First-principles data

r2SCAN+U run on murdochite-type Mg6MnO8 finished: volume = 10 Å³ per atom